Calculated properties

Formula; Space group; System; Method; Remark; Result
amorphous phase of In-Ga-Zn-O with 3:1:2 cation stoichiometry; -; "O atom (of a hydroxyl; neighbours Ga at 1.91 Å (which has 4 O), Zn at 1.92 Å (4 O); H at 0.988 Å; 0.99 Å from the defect) at interstitial H (charge +1; as a hydroxyl; nearest metals Zn at 2.2 Å, Ga at 2.5 Å, Ga at 2.8 Å, Zn at 2.8 Å and In at 3.0 Å), 1 eV line broadening, absolute energy scale set by the measured peak of ZnO"; r2SCAN with half a core hole; "not checked against measurements; a learned potential made the glass"; "peak cross-section of the O K-edge absorption (1st of 2 peaks) 1.56 Mb; peak cross-section of the O K-edge absorption (2nd of 2 peaks) 0.63 Mb"
bare Si(100), with buckled dimers (p(2×2)) versus amorphous Si3N4 with 4.3 NH2 and 4.3 NH per nm²; -; initial uptake of Si2H6 with no inhibitor, precursor at 10 Pa; transition-state theory on HSE06-D3(BJ)//r2SCAN+rVV10 (no better than guessing on published processes); "r2SCAN+rVV10 missed its lab check on sticking probabilities; first steps on ideal surfaces, not a film's selectivity; one patch of a glass that a learned potential made; the limits are for a further step that takes 1 s or no time; the slab has a lower form; this approach missed its lab check on selectivity; uptake on Si3N4 may be too low"; "lower limit of log10 of the uptake rate on bare Si over that on Si3N4 (500 °C) 5.8; lower limit of log10 of the uptake rate on bare Si over that on Si3N4 (600 °C) 4.4; upper limit of log10 of the uptake rate on bare Si over that on Si3N4 (500 °C) 7.2; upper limit of log10 of the uptake rate on bare Si over that on Si3N4 (600 °C) 6.3"
gas-phase reaction Al(N(CH3)2)2(MeCp) → Al(N(CH3)2)(MeCp) + N(CH3)2; -; -; r2SCAN+rVV10//PBE0-D3(BJ); not checked against measurements; reaction enthalpy at 298 K 322.9 kJ/mol
Ge(100)-p(2×2) + 3.1 HBr/nm², adsorbed on the bare buckled-dimer surface; -; removal of one surface atom as GeBr2(g), periodic surface cell, 1.28 nm² in area; rev-vdW-DF2//r2SCAN+rVV10; "not checked against measurements; an upper bound"; removal energy (at the easiest site found, with any ligands taken from the surface) 3.26 eV
gas-phase silyl group transfer between SiH(CH₃)₃ and Si₂H₆ producing CH₃Si(CH₃)₂SiH₃ and SiH₄; -; -; CCSD(T)//ωB97X-D3(BJ); not checked against measurements; activation enthalpy at 298 K (from separated reactants, singlet path) 275.0 kJ/mol
AlN; -; nitrogen vacancy, M_tot = 0 μ_B at q = -1, M_tot = 1 μ_B at q = -2; DFT (r2SCAN); "the spin is unsure; a lower electronic state was found; such values missed their lab check"; "relaxation energy (charge -1, from the geometry of charge -2) 1.01 eV; Huang Rhys factor (charge -1, from the geometry of charge -2) 24; effective phonon energy (charge -1, along the -1/-2 configuration coordinate) 37 meV; relaxation energy (charge -2, from the geometry of charge -1) 0.98 eV; Huang Rhys factor (charge -2, from the geometry of charge -1) 23; effective phonon energy (charge -2, along the -1/-2 configuration coordinate) 36 meV"
am-Ga₂O₃; -; "Ga atom (with a share of the trapped electrons; neighbours O at 1.84, 1.94 and 1.95 Å; nearest metal Ga at 2.49 Å; 1.6 Å from the defect) at an O vacancy (charge 0; the missing O was bonded to 3 Ga; nearest metals Ga at 1.6 Å, Ga at 1.6 Å, Ga at 1.9 Å, Ga at 3.4 Å and Ga at 3.5 Å)"; DFT (r2SCAN); "such values missed their lab check; a learned potential made the glass; the sign means little, as η is near 1"; "quadrupole coupling C_Q of ⁷¹Ga -23.8 MHz; field-gradient asymmetry η 0.94"
NiAl; Pm-3m; step along [1-10] on the (110) surface, unreconstructed, one layer high, from the vicinal (4 4 -1) surface with terraces 11.4 Å wide, second lowest-energy edge termination in PBEsol at midway chemical potentials, whose least coordinated atom is Ni with 7 neighbours, with 0.5 fewer Al atoms per period than the crystal and its terraces would have, for the Al atom with 9 neighbours within 2.98 Å; DFT (PBEsol); -; "outward displacement from the bulk site (normal to the vicinal surface) 0.00 Å; mean change in its bond lengths from the bulk 0.0 %"